Calculated properties

AM05 predicts that triclinic ordered AlIn0.5Ga1.5AsN2 in P1 (remark: doubtful: it includes the strain energy of another functional's geometry) has a ΔH_mix relative to Al2InGa3As6 (P31m) and Al2InGa3N6 (P31m) of 160.2 meV/atom.